Ti2IrRh9 (P4/mmm, tetragonal), neutral missing Ir atom (VIr), 48-atom cell, from the pure elements
functional: PBEsol
remark: doubtful
defect formation energy: 1.77 eV

La8P3NTe4 (R-3m, rhombohedral), neutral native La interstitial (La_i), 32-atom cell, from the pure elements
functional: HSE06
remark: doubtful: it includes the strain energy of another functional's geometry
defect formation energy: 3.11 eV